First-principles data

- TaVO4 in C2/m, No. 12: r2SCAN+U number of electrons in occupied 5d states per Ta atom 2.3, centroid of the occupied Ta 5d PDOS (E_VBM = 0) -5.38 eV, number of electrons in occupied 3d states per V atom 3.1, centroid of the occupied V 3d PDOS (E_VBM = 0) -2.31 eV, number of electrons in occupied 2p states per O atom 4.9, centroid of the occupied O 2p PDOS (E_VBM = 0) -4.25 eV
- ZnIn2Ga2 in P4/mbm, No. 127: DFT (r2SCAN) width of the hyperbolic region 0.00 eV, average interband ε₂ between 800 and 2500 nm 93